Relaxed structures from a DFT study of the N-terminated rock-salt TaN(111) / CsCl-type RuAl(110) junction

They can include metastable forms and reference structures, such as a clean host or a free molecule. Learned potentials proposed many of the starting structures, and made any amorphous part.

The stack (Al39N48Ru39Ta48), relaxed in r2SCAN under constraints:
174
Lattice="6.0919 0 0 0 16.5144 0 0 0 32" pbc="T T F"
Ta 1.523 0.678 6.5
Ta 4.569 0.678 6.5
Ta 0 3.43 6.5
Ta 3.046 3.43 6.5
Ta 1.523 6.182 6.5
Ta 4.569 6.182 6.5
Ta 0 8.935 6.5
Ta 3.046 8.935 6.5
Ta 1.523 11.687 6.5
Ta 4.569 11.687 6.5
Ta 0 14.44 6.5
Ta 3.046 14.44 6.5
N 0 1.625 7.767
N 3.046 1.625 7.767
N 1.523 4.377 7.767
N 4.569 4.377 7.767
N 0 7.13 7.767
N 3.046 7.13 7.767
N 1.523 9.882 7.767
N 4.569 9.882 7.767
N 0 12.635 7.767
N 3.046 12.635 7.767
N 1.523 15.387 7.767
N 4.569 15.387 7.767
Ta 1.523 2.573 9.034
Ta 4.569 2.573 9.034
Ta 0 5.325 9.034
Ta 3.046 5.325 9.034
Ta 1.523 8.077 9.034
Ta 4.569 8.077 9.034
Ta 0 10.83 9.034
Ta 3.046 10.83 9.034
Ta 1.523 13.582 9.034
Ta 4.569 13.582 9.034
Ta 0 16.335 9.034
Ta 3.046 16.335 9.034
N 1.523 0.768 10.301
N 4.569 0.768 10.301
N 0 3.52 10.301
N 3.046 3.52 10.301
N 1.523 6.272 10.301
N 4.569 6.272 10.301
N 0 9.025 10.301
N 3.046 9.025 10.301
N 1.523 11.777 10.301
N 4.569 11.777 10.301
N 0 14.53 10.301
N 3.046 14.53 10.301
Ta 0 1.715 11.568
Ta 3.046 1.715 11.568
Ta 1.523 4.467 11.568
Ta 4.569 4.467 11.568
Ta 0 7.22 11.568
Ta 3.046 7.22 11.568
Ta 1.523 9.972 11.568
Ta 4.569 9.972 11.568
Ta 0 12.725 11.568
Ta 3.046 12.725 11.568
Ta 1.523 15.477 11.568
Ta 4.569 15.477 11.568
N 1.523 2.662 12.835
N 4.569 2.662 12.835
N 0 5.415 12.835
N 3.046 5.415 12.835
N 1.523 8.167 12.835
N 4.569 8.167 12.835
N 0 10.92 12.835
N 3.046 10.92 12.835
N 1.523 13.672 12.835
N 4.569 13.672 12.835
N 0 16.424 12.835
N 3.046 16.424 12.835
Ta 1.493 0.844 14.013
Ta 4.534 0.838 14.03
Ta 0.037 9.104 14.004
Ta 3.091 9.103 14.005
Ta 3.045 3.375 14.187
Ta 6.089 3.371 14.186
Ta 1.518 11.596 14.172
Ta 4.552 11.593 14.227
Ta 1.582 6.11 14.499
Ta 4.627 6.114 14.51
Ta 2.963 14.402 14.451
Ta 6.012 14.383 14.499
N 0.061 7.305 14.969
N 3.102 7.305 14.97
N 1.441 15.579 15.016
N 4.451 15.572 15.054
N 0.041 12.469 15.236
N 3.008 1.579 15.299
N 6.063 1.574 15.301
N 1.488 4.234 15.336
N 4.539 4.233 15.339
N 1.589 9.878 15.282
N 4.634 9.874 15.3
N 2.991 12.532 15.299
Ru 0.582 2.919 16.938
Ru 3.634 2.912 16.936
Ru 0.363 7.02 16.928
Ru 3.407 7.023 16.928
Ru 5.354 13.088 16.917
Al 1.911 9.123 17.019
Al 4.962 9.128 17.032
Ru 0.919 15.143 16.95
Ru 3.948 15.231 17.021
Al 2.24 0.832 17.067
Al 5.329 0.815 17.071
Al 2.456 13.128 17.059
Al 2.014 4.988 17.153
Al 5.052 4.992 17.156
Ru 0.507 9.118 19.031
Ru 3.547 9.101 19.033
Ru 0.657 13.172 18.986
Ru 0.675 0.82 19.077
Ru 3.712 0.811 19.067
Al 2.141 2.886 19.089
Al 5.181 2.882 19.093
Ru 0.552 4.95 19.128
Ru 3.598 4.953 19.131
Al 2.025 7.029 19.124
Al 5.08 7.029 19.125
Al 5.145 11.137 19.116
Ru 3.755 13.199 19.11
Al 2.135 11.143 19.181
Al 2.224 15.259 19.162
Al 5.302 15.266 19.155
Al 2.161 0.823 21.209
Al 5.202 0.827 21.21
Ru 0.613 2.884 21.208
Ru 3.654 2.887 21.209
Al 2.106 4.96 21.232
Al 5.156 4.958 21.232
Ru 0.57 7.033 21.224
Ru 3.618 7.028 21.224
Al 2.1 9.097 21.206
Al 5.14 9.096 21.2
Ru 0.599 11.157 21.201
Ru 3.654 11.157 21.222
Al 2.145 13.209 21.242
Al 5.222 13.212 21.236
Ru 0.653 15.273 21.223
Ru 3.696 15.271 21.223
Ru 0.608 0.831 23.312
Ru 3.654 0.831 23.312
Al 2.131 2.895 23.312
Al 5.177 2.895 23.312
Ru 0.608 4.96 23.312
Ru 3.654 4.96 23.312
Al 2.131 7.024 23.312
Al 5.177 7.024 23.312
Ru 0.608 9.088 23.312
Ru 3.654 9.088 23.312
Al 2.131 11.152 23.312
Al 5.177 11.152 23.312
Ru 0.608 13.217 23.312
Ru 3.654 13.217 23.312
Al 2.131 15.281 23.312
Al 5.177 15.281 23.312
Al 2.131 0.831 25.418
Al 5.177 0.831 25.418
Ru 0.608 2.895 25.418
Ru 3.654 2.895 25.418
Al 2.131 4.96 25.418
Al 5.177 4.96 25.418
Ru 0.608 7.024 25.418
Ru 3.654 7.024 25.418
Al 2.131 9.088 25.418
Al 5.177 9.088 25.418
Ru 0.608 11.152 25.418
Ru 3.654 11.152 25.418
Al 2.131 13.217 25.418
Al 5.177 13.217 25.418
Ru 0.608 15.281 25.418
Ru 3.654 15.281 25.418

The stack (Al39N48Ru39Ta48), relaxed in r2SCAN under constraints:
174
Lattice="6.0919 0 0 0 16.5144 0 0 0 32" pbc="T T F"
Ta 1.523 0.678 6.5
Ta 4.569 0.678 6.5
Ta 0 3.43 6.5
Ta 3.046 3.43 6.5
Ta 1.523 6.182 6.5
Ta 4.569 6.182 6.5
Ta 0 8.935 6.5
Ta 3.046 8.935 6.5
Ta 1.523 11.687 6.5
Ta 4.569 11.687 6.5
Ta 0 14.44 6.5
Ta 3.046 14.44 6.5
N 0 1.625 7.767
N 3.046 1.625 7.767
N 1.523 4.377 7.767
N 4.569 4.377 7.767
N 0 7.13 7.767
N 3.046 7.13 7.767
N 1.523 9.882 7.767
N 4.569 9.882 7.767
N 0 12.635 7.767
N 3.046 12.635 7.767
N 1.523 15.387 7.767
N 4.569 15.387 7.767
Ta 1.523 2.573 9.034
Ta 4.569 2.573 9.034
Ta 0 5.325 9.034
Ta 3.046 5.325 9.034
Ta 1.523 8.077 9.034
Ta 4.569 8.077 9.034
Ta 0 10.83 9.034
Ta 3.046 10.83 9.034
Ta 1.523 13.582 9.034
Ta 4.569 13.582 9.034
Ta 0 16.335 9.034
Ta 3.046 16.335 9.034
N 1.523 0.768 10.301
N 4.569 0.768 10.301
N 0 3.52 10.301
N 3.046 3.52 10.301
N 1.523 6.272 10.301
N 4.569 6.272 10.301
N 0 9.025 10.301
N 3.046 9.025 10.301
N 1.523 11.777 10.301
N 4.569 11.777 10.301
N 0 14.53 10.301
N 3.046 14.53 10.301
Ta 0 1.715 11.568
Ta 3.046 1.715 11.568
Ta 1.523 4.467 11.568
Ta 4.569 4.467 11.568
Ta 0 7.22 11.568
Ta 3.046 7.22 11.568
Ta 1.523 9.972 11.568
Ta 4.569 9.972 11.568
Ta 0 12.725 11.568
Ta 3.046 12.725 11.568
Ta 1.523 15.477 11.568
Ta 4.569 15.477 11.568
N 1.523 2.662 12.835
N 4.569 2.662 12.835
N 0 5.415 12.835
N 3.046 5.415 12.835
N 1.523 8.167 12.835
N 4.569 8.167 12.835
N 0 10.92 12.835
N 3.046 10.92 12.835
N 1.523 13.672 12.835
N 4.569 13.672 12.835
N 0 16.424 12.835
N 3.046 16.424 12.835
Ta 3.048 9.137 13.984
Ta 6.091 9.137 13.987
Ta 1.521 0.799 14.054
Ta 4.567 0.819 14.07
Ta 3.035 3.506 14.092
Ta 6.088 3.506 14.091
Ta 1.525 11.726 14.131
Ta 4.572 11.841 14.27
Ta 3.153 14.614 14.301
Ta 5.993 14.61 14.305
Ta 4.567 6.139 14.449
Ta 1.523 6.164 14.458
N 3.056 7.352 14.942
N 6.083 7.35 14.942
N 0.014 1.717 15.159
N 3.02 1.715 15.161
N 1.527 9.957 15.226
N 4.572 9.958 15.195
N 4.553 4.227 15.311
N 1.505 4.255 15.284
N 0.132 12.641 15.315
N 2.93 12.638 15.32
N 1.531 15.685 15.303
N 4.578 15.899 15.54
Ru 4.588 13.096 16.542
Al 1.549 12.985 16.82
Ru 0.045 2.831 16.93
Ru 3.126 2.833 16.927
Ru 0.02 7.033 16.895
Ru 3.069 7.032 16.894
Ru 0.127 15.171 16.896
Ru 2.968 15.174 16.894
Al 1.545 9.143 16.967
Al 4.59 9.16 16.952
Al 4.616 0.776 17.066
Al 1.572 0.867 17.11
Al 1.559 4.993 17.098
Al 4.605 5.004 17.106
Ru 0.002 13.196 18.845
Ru 3.102 13.199 18.847
Ru 0.037 0.79 19.048
Ru 3.089 0.791 19.048
Al 1.57 2.882 19.034
Al 4.615 2.876 19.046
Ru 0.026 9.126 18.953
Ru 3.076 9.128 18.953
Al 4.599 11.167 18.976
Ru 0.039 4.942 19.054
Ru 3.084 4.942 19.054
Al 1.554 7.037 19.056
Al 4.599 7.036 19.058
Al 1.553 11.163 19.076
Al 1.555 15.249 19.122
Al 4.601 15.248 19.061
Ru 0.042 2.874 21.138
Ru 3.08 2.874 21.138
Ru 0.033 7.031 21.145
Ru 3.08 7.031 21.145
Al 1.555 9.108 21.118
Al 4.601 9.105 21.114
Ru 0.024 11.168 21.106
Ru 3.087 11.169 21.105
Al 1.556 13.198 21.109
Al 4.602 13.2 21.084
Ru 0.029 15.249 21.142
Ru 3.087 15.249 21.142
Al 1.56 0.803 21.155
Al 4.606 0.81 21.157
Al 1.559 4.956 21.152
Al 4.605 4.952 21.152
Ru 0.035 0.823 23.226
Ru 3.081 0.823 23.226
Al 1.558 2.887 23.226
Al 4.604 2.887 23.226
Ru 0.035 4.952 23.226
Ru 3.081 4.952 23.226
Al 1.558 7.016 23.226
Al 4.604 7.016 23.226
Ru 0.035 9.08 23.226
Ru 3.081 9.08 23.226
Al 1.558 11.145 23.226
Al 4.604 11.145 23.226
Ru 0.035 13.209 23.226
Ru 3.081 13.209 23.226
Al 1.558 15.273 23.226
Al 4.604 15.273 23.226
Al 1.558 0.823 25.332
Al 4.604 0.823 25.332
Ru 0.035 2.887 25.332
Ru 3.081 2.887 25.332
Al 1.558 4.952 25.332
Al 4.604 4.952 25.332
Ru 0.035 7.016 25.332
Ru 3.081 7.016 25.332
Al 1.558 9.08 25.332
Al 4.604 9.08 25.332
Ru 0.035 11.145 25.332
Ru 3.081 11.145 25.332
Al 1.558 13.209 25.332
Al 4.604 13.209 25.332
Ru 0.035 15.273 25.332
Ru 3.081 15.273 25.332

The stack (Al40N48Ru40Ta48), relaxed in r2SCAN under constraints:
176
Lattice="6.0919 0 0 0 16.5144 0 0 0 32" pbc="T T F"
Ta 1.523 0.678 6.5
Ta 4.569 0.678 6.5
Ta 0 3.43 6.5
Ta 3.046 3.43 6.5
Ta 1.523 6.182 6.5
Ta 4.569 6.182 6.5
Ta 0 8.935 6.5
Ta 3.046 8.935 6.5
Ta 1.523 11.687 6.5
Ta 4.569 11.687 6.5
Ta 0 14.44 6.5
Ta 3.046 14.44 6.5
N 0 1.625 7.767
N 3.046 1.625 7.767
N 1.523 4.377 7.767
N 4.569 4.377 7.767
N 0 7.13 7.767
N 3.046 7.13 7.767
N 1.523 9.882 7.767
N 4.569 9.882 7.767
N 0 12.635 7.767
N 3.046 12.635 7.767
N 1.523 15.387 7.767
N 4.569 15.387 7.767
Ta 1.523 2.573 9.034
Ta 4.569 2.573 9.034
Ta 0 5.325 9.034
Ta 3.046 5.325 9.034
Ta 1.523 8.077 9.034
Ta 4.569 8.077 9.034
Ta 0 10.83 9.034
Ta 3.046 10.83 9.034
Ta 1.523 13.582 9.034
Ta 4.569 13.582 9.034
Ta 0 16.335 9.034
Ta 3.046 16.335 9.034
N 1.523 0.768 10.301
N 4.569 0.768 10.301
N 0 3.52 10.301
N 3.046 3.52 10.301
N 1.523 6.272 10.301
N 4.569 6.272 10.301
N 0 9.025 10.301
N 3.046 9.025 10.301
N 1.523 11.777 10.301
N 4.569 11.777 10.301
N 0 14.53 10.301
N 3.046 14.53 10.301
Ta 0 1.715 11.568
Ta 3.046 1.715 11.568
Ta 1.523 4.467 11.568
Ta 4.569 4.467 11.568
Ta 0 7.22 11.568
Ta 3.046 7.22 11.568
Ta 1.523 9.972 11.568
Ta 4.569 9.972 11.568
Ta 0 12.725 11.568
Ta 3.046 12.725 11.568
Ta 1.523 15.477 11.568
Ta 4.569 15.477 11.568
N 1.523 2.662 12.835
N 4.569 2.662 12.835
N 0 5.415 12.835
N 3.046 5.415 12.835
N 1.523 8.167 12.835
N 4.569 8.167 12.835
N 0 10.92 12.835
N 3.046 10.92 12.835
N 1.523 13.672 12.835
N 4.569 13.672 12.835
N 0 16.424 12.835
N 3.046 16.424 12.835
Ta 1.528 6.332 14.029
Ta 4.574 6.332 14.029
Ta 1.529 0.733 14.144
Ta 4.575 0.733 14.144
Ta 3.022 14.563 14.076
Ta 6.068 14.563 14.076
Ta 3.034 8.914 14.192
Ta 6.08 8.914 14.192
Ta 0.049 3.38 14.4
Ta 3.094 3.38 14.4
Ta 1.473 11.508 14.543
Ta 4.519 11.508 14.543
N 1.578 4.541 15.009
N 4.624 4.541 15.009
N 2.962 12.818 15.046
N 6.008 12.818 15.046
N 3.039 1.563 15.34
N 6.085 1.563 15.34
N 0.005 7.112 15.281
N 3.051 7.112 15.281
N 1.504 15.439 15.259
N 4.55 15.439 15.259
N 2.953 10.344 15.566
N 5.999 10.344 15.566
Ru 2.471 8.621 16.848
Ru 5.517 8.621 16.848
Ru 2.179 0.318 16.927
Ru 5.225 0.318 16.927
Ru 2.039 4.367 16.954
Ru 5.085 4.367 16.954
Ru 2.433 12.724 17.024
Ru 5.479 12.724 17.024
Al 0.657 6.462 17.085
Al 3.703 6.462 17.085
Al 0.824 14.764 17.114
Al 3.869 14.764 17.114
Al 0.601 2.348 17.179
Al 3.647 2.348 17.179
Al 0.845 10.659 17.264
Al 3.891 10.659 17.264
Al 0.716 0.301 19.117
Al 3.762 0.301 19.117
Ru 2.225 6.496 19.063
Ru 5.271 6.496 19.063
Al 0.777 8.547 19.107
Al 3.823 8.547 19.107
Ru 2.278 14.772 19.129
Ru 5.324 14.772 19.129
Ru 2.202 2.352 19.157
Ru 5.248 2.352 19.157
Al 0.669 4.423 19.163
Al 3.715 4.423 19.163
Ru 2.316 10.617 19.177
Ru 5.362 10.617 19.177
Al 0.784 12.704 19.193
Al 3.83 12.704 19.193
Ru 2.251 0.309 21.245
Ru 5.297 0.309 21.245
Al 0.723 6.5 21.222
Al 3.769 6.5 21.222
Ru 2.267 8.556 21.234
Ru 5.313 8.556 21.234
Al 0.712 2.379 21.265
Al 3.758 2.379 21.265
Ru 2.234 4.444 21.253
Ru 5.28 4.444 21.253
Al 0.756 10.627 21.281
Al 3.802 10.627 21.281
Ru 2.281 12.697 21.267
Ru 5.327 12.697 21.267
Al 0.744 14.763 21.252
Al 3.79 14.763 21.252
Al 0.735 0.307 23.347
Al 3.781 0.307 23.347
Ru 2.258 2.372 23.347
Ru 5.303 2.372 23.347
Al 0.735 4.436 23.347
Al 3.781 4.436 23.347
Ru 2.258 6.5 23.347
Ru 5.303 6.5 23.347
Al 0.735 8.564 23.347
Al 3.781 8.564 23.347
Ru 2.258 10.629 23.347
Ru 5.303 10.629 23.347
Al 0.735 12.693 23.347
Al 3.781 12.693 23.347
Ru 2.258 14.757 23.347
Ru 5.303 14.757 23.347
Ru 2.258 0.307 25.453
Ru 5.303 0.307 25.453
Al 0.735 2.372 25.453
Al 3.781 2.372 25.453
Ru 2.258 4.436 25.453
Ru 5.303 4.436 25.453
Al 0.735 6.5 25.453
Al 3.781 6.5 25.453
Ru 2.258 8.564 25.453
Ru 5.303 8.564 25.453
Al 0.735 10.629 25.453
Al 3.781 10.629 25.453
Ru 2.258 12.693 25.453
Ru 5.303 12.693 25.453
Al 0.735 14.757 25.453
Al 3.781 14.757 25.453

The stack (Al39N48Ru39Ta48), relaxed in r2SCAN under constraints:
174
Lattice="6.0919 0 0 0 16.5144 0 0 0 32" pbc="T T F"
Ta 1.523 0.678 6.5
Ta 4.569 0.678 6.5
Ta 0 3.43 6.5
Ta 3.046 3.43 6.5
Ta 1.523 6.182 6.5
Ta 4.569 6.182 6.5
Ta 0 8.935 6.5
Ta 3.046 8.935 6.5
Ta 1.523 11.687 6.5
Ta 4.569 11.687 6.5
Ta 0 14.44 6.5
Ta 3.046 14.44 6.5
N 0 1.625 7.767
N 3.046 1.625 7.767
N 1.523 4.377 7.767
N 4.569 4.377 7.767
N 0 7.13 7.767
N 3.046 7.13 7.767
N 1.523 9.882 7.767
N 4.569 9.882 7.767
N 0 12.635 7.767
N 3.046 12.635 7.767
N 1.523 15.387 7.767
N 4.569 15.387 7.767
Ta 1.523 2.573 9.034
Ta 4.569 2.573 9.034
Ta 0 5.325 9.034
Ta 3.046 5.325 9.034
Ta 1.523 8.077 9.034
Ta 4.569 8.077 9.034
Ta 0 10.83 9.034
Ta 3.046 10.83 9.034
Ta 1.523 13.582 9.034
Ta 4.569 13.582 9.034
Ta 0 16.335 9.034
Ta 3.046 16.335 9.034
N 1.523 0.768 10.301
N 4.569 0.768 10.301
N 0 3.52 10.301
N 3.046 3.52 10.301
N 1.523 6.272 10.301
N 4.569 6.272 10.301
N 0 9.025 10.301
N 3.046 9.025 10.301
N 1.523 11.777 10.301
N 4.569 11.777 10.301
N 0 14.53 10.301
N 3.046 14.53 10.301
Ta 0 1.715 11.568
Ta 3.046 1.715 11.568
Ta 1.523 4.467 11.568
Ta 4.569 4.467 11.568
Ta 0 7.22 11.568
Ta 3.046 7.22 11.568
Ta 1.523 9.972 11.568
Ta 4.569 9.972 11.568
Ta 0 12.725 11.568
Ta 3.046 12.725 11.568
Ta 1.523 15.477 11.568
Ta 4.569 15.477 11.568
N 1.523 2.662 12.835
N 4.569 2.662 12.835
N 0 5.415 12.835
N 3.046 5.415 12.835
N 1.523 8.167 12.835
N 4.569 8.167 12.835
N 0 10.92 12.835
N 3.046 10.92 12.835
N 1.523 13.672 12.835
N 4.569 13.672 12.835
N 0 16.424 12.835
N 3.046 16.424 12.835
Ta 1.491 0.87 13.984
Ta 4.534 0.889 14.018
Ta 0.033 9.077 14.048
Ta 3.07 9.078 14.047
Ta 0.025 3.452 14.203
Ta 3.038 3.515 14.173
Ta 1.526 11.616 14.192
Ta 4.575 11.602 14.197
Ta 1.558 6.176 14.286
Ta 4.6 6.303 14.261
Ta 3.007 14.392 14.489
Ta 6.044 14.402 14.49
N 1.486 15.59 14.952
N 4.523 15.603 14.954
N 0.065 7.268 15.119
N 3.053 7.269 15.124
N 2.999 1.69 15.233
N 4.563 4.465 15.201
N 6.054 1.697 15.287
N 1.516 4.474 15.296
N 1.56 9.828 15.315
N 4.609 9.81 15.323
N 0.041 12.518 15.314
N 3.086 12.507 15.316
Ru 0.978 3.164 16.827
Ru 0.955 11.188 16.922
Ru 4.022 11.171 16.926
Ru 1.179 15.31 16.902
Ru 4.216 15.317 16.909
Al 2.678 0.943 16.991
Al 5.672 0.898 17.028
Al 5.184 4.788 17.01
Ru 0.762 6.916 17.023
Ru 3.728 6.962 17.008
Al 5.379 8.997 17.054
Al 2.36 9.099 17.067
Al 2.588 13.266 17.122
Al 5.626 13.28 17.123
Ru 0.966 5.01 18.917
Ru 1.052 0.924 18.972
Ru 4.083 0.889 19.024
Ru 0.898 9.108 19.04
Al 2.503 2.952 19.062
Al 5.543 2.953 19.057
Ru 3.916 5.021 19.083
Al 5.452 7.044 19.14
Ru 3.957 9.113 19.062
Al 2.468 11.178 19.061
Al 5.517 11.176 19.059
Ru 1.005 13.247 19.087
Ru 4.05 13.247 19.092
Al 2.563 15.331 19.093
Al 5.627 15.333 19.091
Al 2.408 7.075 19.158
Al 5.548 4.994 21.136
Al 2.507 0.89 21.158
Al 5.57 0.886 21.154
Ru 0.966 2.944 21.16
Ru 4.022 2.953 21.155
Al 2.435 4.997 21.194
Ru 0.929 7.067 21.198
Ru 3.987 7.054 21.207
Al 2.463 9.127 21.177
Al 5.51 9.129 21.178
Ru 0.958 11.183 21.166
Ru 4.005 11.186 21.167
Al 2.501 13.262 21.193
Al 5.554 13.262 21.192
Ru 0.994 15.34 21.179
Ru 4.042 15.334 21.184
Ru 0.964 0.878 23.269
Ru 4.01 0.878 23.269
Al 2.487 2.942 23.269
Al 5.533 2.942 23.269
Ru 0.964 5.006 23.269
Ru 4.01 5.006 23.269
Al 2.487 7.071 23.269
Al 5.533 7.071 23.269
Ru 0.964 9.135 23.269
Ru 4.01 9.135 23.269
Al 2.487 11.199 23.269
Al 5.533 11.199 23.269
Ru 0.964 13.264 23.269
Ru 4.01 13.264 23.269
Al 2.487 15.328 23.269
Al 5.533 15.328 23.269
Al 2.487 0.878 25.375
Al 5.533 0.878 25.375
Ru 0.964 2.942 25.375
Ru 4.01 2.942 25.375
Al 2.487 5.006 25.375
Al 5.533 5.006 25.375
Ru 0.964 7.071 25.375
Ru 4.01 7.071 25.375
Al 2.487 9.135 25.375
Al 5.533 9.135 25.375
Ru 0.964 11.199 25.375
Ru 4.01 11.199 25.375
Al 2.487 13.264 25.375
Al 5.533 13.264 25.375
Ru 0.964 15.328 25.375
Ru 4.01 15.328 25.375

The stack (Al39N48Ru39Ta48), relaxed in r2SCAN under constraints:
174
Lattice="6.0919 0 0 0 16.5144 0 0 0 32" pbc="T T F"
Ta 1.523 0.678 6.5
Ta 4.569 0.678 6.5
Ta 0 3.43 6.5
Ta 3.046 3.43 6.5
Ta 1.523 6.182 6.5
Ta 4.569 6.182 6.5
Ta 0 8.935 6.5
Ta 3.046 8.935 6.5
Ta 1.523 11.687 6.5
Ta 4.569 11.687 6.5
Ta 0 14.44 6.5
Ta 3.046 14.44 6.5
N 0 1.625 7.767
N 3.046 1.625 7.767
N 1.523 4.377 7.767
N 4.569 4.377 7.767
N 0 7.13 7.767
N 3.046 7.13 7.767
N 1.523 9.882 7.767
N 4.569 9.882 7.767
N 0 12.635 7.767
N 3.046 12.635 7.767
N 1.523 15.387 7.767
N 4.569 15.387 7.767
Ta 1.523 2.573 9.034
Ta 4.569 2.573 9.034
Ta 0 5.325 9.034
Ta 3.046 5.325 9.034
Ta 1.523 8.077 9.034
Ta 4.569 8.077 9.034
Ta 0 10.83 9.034
Ta 3.046 10.83 9.034
Ta 1.523 13.582 9.034
Ta 4.569 13.582 9.034
Ta 0 16.335 9.034
Ta 3.046 16.335 9.034
N 1.523 0.768 10.301
N 4.569 0.768 10.301
N 0 3.52 10.301
N 3.046 3.52 10.301
N 1.523 6.272 10.301
N 4.569 6.272 10.301
N 0 9.025 10.301
N 3.046 9.025 10.301
N 1.523 11.777 10.301
N 4.569 11.777 10.301
N 0 14.53 10.301
N 3.046 14.53 10.301
Ta 0 1.715 11.568
Ta 3.046 1.715 11.568
Ta 1.523 4.467 11.568
Ta 4.569 4.467 11.568
Ta 0 7.22 11.568
Ta 3.046 7.22 11.568
Ta 1.523 9.972 11.568
Ta 4.569 9.972 11.568
Ta 0 12.725 11.568
Ta 3.046 12.725 11.568
Ta 1.523 15.477 11.568
Ta 4.569 15.477 11.568
N 1.523 2.662 12.835
N 4.569 2.662 12.835
N 0 5.415 12.835
N 3.046 5.415 12.835
N 1.523 8.167 12.835
N 4.569 8.167 12.835
N 0 10.92 12.835
N 3.046 10.92 12.835
N 1.523 13.672 12.835
N 4.569 13.672 12.835
N 0 16.424 12.835
N 3.046 16.424 12.835
Ta 1.487 6.341 14.004
Ta 4.531 6.343 14.009
Ta 3.031 14.595 14.011
Ta 6.087 14.615 14.097
Ta 1.547 0.512 14.216
Ta 4.601 0.488 14.239
Ta 0.015 8.93 14.426
Ta 3.06 8.937 14.439
Ta 1.511 11.605 14.395
Ta 4.557 11.597 14.397
Ta 3.14 3.346 14.562
Ta 0.094 3.354 14.566
N 1.613 4.553 14.994
N 4.654 4.553 14.995
N 3.033 12.92 15.068
N 6.051 12.891 15.059
N 3.02 6.944 15.249
N 6.071 6.942 15.248
N 0.035 1.406 15.259
N 3.094 1.402 15.263
N 4.506 15.327 15.383
N 1.503 15.382 15.368
N 3.042 10.642 15.514
N 6.089 10.624 15.503
Ru 5.174 7.971 16.847
Ru 1.854 3.898 16.909
Ru 4.902 3.9 16.91
Ru 2.131 7.973 16.856
Ru 2.421 12.206 16.895
Ru 5.543 12.214 16.921
Al 3.94 14.284 16.913
Ru 0.882 14.466 16.995
Al 0.375 1.861 17.078
Al 3.42 1.871 17.083
Al 0.45 5.917 17.119
Al 3.495 5.916 17.118
Al 0.623 9.958 17.185
Al 3.664 9.959 17.189
Ru 1.979 1.754 19.046
Ru 5.033 1.766 19.05
Ru 2.204 14.19 19.021
Ru 5.236 14.174 19.02
Al 0.462 3.842 19.123
Al 3.505 3.835 19.126
Ru 2.023 5.918 19.122
Ru 5.068 5.918 19.122
Al 0.55 7.979 19.109
Al 3.597 7.978 19.107
Ru 2.123 10.062 19.114
Ru 5.168 10.061 19.108
Al 0.681 12.113 19.136
Al 3.714 12.113 19.123
Al 0.547 16.229 19.067
Al 3.622 16.247 19.171
Al 0.534 1.781 21.209
Al 3.573 1.777 21.212
Ru 2.05 3.851 21.224
Ru 5.097 3.851 21.225
Al 0.537 5.925 21.227
Al 3.583 5.922 21.228
Ru 2.082 7.995 21.218
Ru 5.125 7.995 21.217
Al 0.58 10.058 21.235
Al 3.625 10.063 21.232
Ru 2.126 12.134 21.214
Ru 5.172 12.127 21.204
Al 0.592 14.181 21.214
Al 3.654 14.183 21.243
Ru 2.08 16.219 21.192
Ru 5.145 16.236 21.204
Ru 2.086 1.797 23.311
Ru 5.131 1.797 23.311
Al 0.563 3.861 23.311
Al 3.608 3.861 23.311
Ru 2.086 5.925 23.311
Ru 5.131 5.925 23.311
Al 0.563 7.989 23.311
Al 3.608 7.989 23.311
Ru 2.086 10.054 23.311
Ru 5.131 10.054 23.311
Al 0.563 12.118 23.311
Al 3.608 12.118 23.311
Ru 2.086 14.182 23.311
Ru 5.131 14.182 23.311
Al 0.563 16.247 23.311
Al 3.608 16.247 23.311
Al 0.563 1.797 25.417
Al 3.608 1.797 25.417
Ru 2.086 3.861 25.417
Ru 5.131 3.861 25.417
Al 0.563 5.925 25.417
Al 3.608 5.925 25.417
Ru 2.086 7.989 25.417
Ru 5.131 7.989 25.417
Al 0.563 10.054 25.417
Al 3.608 10.054 25.417
Ru 2.086 12.118 25.417
Ru 5.131 12.118 25.417
Al 0.563 14.182 25.417
Al 3.608 14.182 25.417
Ru 2.086 16.247 25.417
Ru 5.131 16.247 25.417
